{"formula": "BaSrLaRuO6", "sg": "R3", "xc": "HSE06 hybrid DFT", "remark": "not the ground state", "calculated electronic band gap [eV]": 2.31}